DFT results

[HSE] lead-tin yellow type I (O4Pb2Sn) in #135: volume = 17.7 Å³ per atom
[r2SCAN+rVV10] Be2Te3Zn in #169: bulk modulus = 57 GPa
[r²SCAN] Ba2F7HMo2O5 in #2: magnetic moment = 0.00 μB per atom
[r²SCAN] KScSe2 in #166: formation energy = -1.88 eV per atom
[HSE] olivine-type LuNaO4Si: calculated least direct gap = 6.19 eV
[r²SCAN] Rb2PdTeO5 in Cmcm: bulk modulus = 78 GPa
[r²SCAN] AsBa2CdNaS3Sr in #160: bulk modulus = 45 GPa
[r²SCAN] Hf4InS8 in #160: formation energy = -1.64 eV per atom
[r²SCAN] pyrochlore Lu2O7Sn2: shear modulus = 105 GPa, Young's modulus = 267 GPa
[r2SCAN+rVV10] CaF6K2Sn in #7: formation energy = -3.17 eV per atom
[r²SCAN] CuO2Ti4 in #194, (10-13) face: work function = 3.77 eV
[r²SCAN] LaCo3Al3 in P4/nmm: bulk modulus = 69 GPa